Simulation summary

Formula & Space group & Case & Functional & γ$_{surf}$ [J/m²] \\
\hline
ordered Mg$_{0.25}$Zn$_{0.75}$Te(11$\bar{2}$0) surface & P3m1 & 10.8 Å film & HSE06 & 0.24 \\
YAgSnTe$_3$(010) surface & P2$_1$/m & 8.5 Å film & r2SCAN & 0.34 \\
Hf$_2$Pd$_3$In(10$\bar{1}$0) surface & P$\bar{3}$m1 & 8.0 Å film & SevenNet-0 (machine-learned potential) & 1.15 \\
Ti6Ga2C & Fm-3m & (111) surface, 4.7 Å film & PET-OMat-S (machine-learned potential) & 1.64 \\